{"formula": "AlAgTi", "sg": "P63/mmc, no. 194", "case": "on the lattice of TiPdAl", "xc": "PBEsol+DMFT", "largest lasting moment of a d shell in the paramagnet [μB]": 0.282, "largest instantaneous moment of a d shell [μB]": 1.697, "mass enhancement of the quasiparticles": 1.232}
{"formula": "Ga3CuIn2O6", "sg": "C2/m, no. 12", "xc": "DFT (PBEsol)", "lowest optical phonon at the zone centre (negative if imaginary) [cm⁻¹]": 29.05}
{"formula": "GaNi2Ca", "sg": "P63/mmc, no. 194", "xc": "DFT (PBEsol)", "bulk modulus [GPa]": 72}
{"formula": "FeCrSe2", "sg": "P-4m2, no. 115", "xc": "rVV10", "remark": "not the ground state", "bulk modulus [GPa]": 43}
{"formula": "AuCa2N", "sg": "R-3m, no. 166", "xc": "DFT (PBEsol)", "formation energy [eV per atom]": -0.8}
{"formula": "BSb", "sg": "F-43m", "xc": "DFT (PBEsol)", "mean lattice thermal conductivity at 300 K [W/(m K)]": 362.5, "mean lattice thermal conductivity at 300 K with a single isotope of each element [W/(m K)]": 629.4}
{"formula": "ScCsS2", "sg": "P63/mmc, no. 194", "xc": "DFT (PBEsol)", "remark": "without LO-TO splitting", "highest zone-center phonon [cm⁻¹]": 357}
{"formula": "MoSc2C2", "sg": "C2/c, no. 15", "xc": "HSE06 hybrid DFT", "density of states within about 0.2 eV of the Fermi level [states/eV per atom]": 0.366}